First-principles data

## bromellite (beryllium oxide)
r²SCAN results
ion-clamped dielectric constant: 2.95
lowest optical phonon frequency: 340 cm-1
highest Γ-point phonon frequency including LO–TO splitting: 1112 cm-1
Pekar factor 1/ε∞ − 1/ε_0: 0.195
experimental value: electronic permittivity 2.95 (wurtzite)

## PbBi2S4 in R-3m
r²SCAN results
ion-clamped dielectric constant: 10.96
lowest optical phonon frequency: 29 cm-1
highest Γ-point phonon frequency including LO–TO splitting: 256 cm-1

## garnet-type Pr3Sc2Ga3O12
r²SCAN results
ion-clamped dielectric constant: 4.00
lowest optical phonon frequency: 85 cm-1
highest Γ-point phonon frequency including LO–TO splitting: 710 cm-1
maximum principal refractive index n_max: 2.00
largest principal value of Z*(Sc): 4.16 e

## K2Na3(CN2)2(N3) in C2/m
r²SCAN results
ion-clamped dielectric constant: 2.71
lowest optical phonon frequency: 51 cm-1
highest Γ-point phonon frequency including LO–TO splitting: 2200 cm-1
frequency of Na vibrating in phase with its periodic images: 147 cm-1

## CdBrF in P4/nmm
r²SCAN results
ion-clamped dielectric constant: 4.09

## K4HfTe3Cl2 in P2_1/m
r²SCAN results
ion-clamped dielectric constant: 4.69

## NaOH in P21/c
r²SCAN results
ion-clamped dielectric constant: 2.30

## β-copper(I) thiocyanate in P6_3mc
r²SCAN results
ion-clamped dielectric constant: 4.59
lowest optical phonon frequency at Γ: 26 cm-1
highest Γ-point phonon frequency including LO–TO splitting: 2207 cm-1
Pekar factor 1/ε∞ − 1/ε_0: 0.0293